{"compound": "Re4As6Se3", "space_group": "No. 160", "method": "r2SCAN meta-GGA", "magnetic moment per atom [Bohr magnetons per atom]": 0.00}
{"compound": "BaZn2F6", "space_group": "No. 12", "method": "r2SCAN meta-GGA", "magnetic moment per atom [Bohr magnetons per atom]": 0.00}